| Formula | Space group | System | Functional | Calculated widest gap near the Fermi level [eV] | Calculated gap between filled and empty levels [eV] |
|---|---|---|---|---|---|
| Ca2CdAsSb | Cmc21, no. 36 | Cu at the Cd position, 1 in 6 | r²SCAN | 0.986 | 0.000 |